DFT results

crystal  system  theory  remark  ⟨ICOHP⟩ of I–Ru bonds, added I bound to 2 Ru [eV]  average I–Ru ICOBI of added I atoms coordinated to 2 Ru
RuAl (110) surface, bare before adsorption, with 1.0 × 10¹⁴ I atoms/cm² adsorbed  1.00 nm² surface cell  r²SCAN+rVV10  from a provisional projection; its electronic state is in doubt; r2SCAN+rVV10's magnetism here may be an artefact  -1.87  0.35